Simulation summary

At the detailed balance with unit sticking on optB88-vdW//rev-vdW-DF2 level, the CH3CH2CH2CH3/Ru(10-15) adsorption system (remark: the same calculation in rev-vdW-DF2 missed its lab check on binding energies) shows a desorption rate constant at 200 °C, log10(k/s⁻¹) of 7.6, a desorption rate constant at 300 °C, log10(k/s⁻¹) of 9.1 and a desorption rate constant at 400 °C, log10(k/s⁻¹) of 10.1.
According to detailed balance with unit sticking on RPBE//rev-vdW-DF2, the BH2N(CH3)2/Mo(321) adsorption system (remark: the same calculation in rev-vdW-DF2 missed its lab check on binding energies) has a desorption rate constant at 200 °C, log10(k/s⁻¹) of 3.9, a desorption rate constant at 300 °C, log10(k/s⁻¹) of 6.3 and a desorption rate constant at 400 °C, log10(k/s⁻¹) of 7.9.
According to detailed balance with unit sticking on r2SCAN+rVV10//rev-vdW-DF2, SiCl3OH adspecies on the Si termination of tetragonal MoSi2(112) (remark: the same calculation in rev-vdW-DF2 missed its lab check on binding energies) has a desorption rate constant at 200 °C, log10(k/s⁻¹) of 11.2, a desorption rate constant at 300 °C, log10(k/s⁻¹) of 12.1 and a desorption rate constant at 400 °C, log10(k/s⁻¹) of 12.7.
According to detailed balance with unit sticking on optB88-vdW//rev-vdW-DF2, Al(Me-amd)Cl2 adsorbed on Al-terminated RuAl(100) (Me-amd: N,N'-dimethylacetamidinate) (remark: the same calculation in rev-vdW-DF2 missed its lab check on binding energies) has a desorption rate constant at 200 °C, log10(k/s⁻¹) of -5.0, a desorption rate constant at 300 °C, log10(k/s⁻¹) of -0.6 and a desorption rate constant at 400 °C, log10(k/s⁻¹) of 2.4.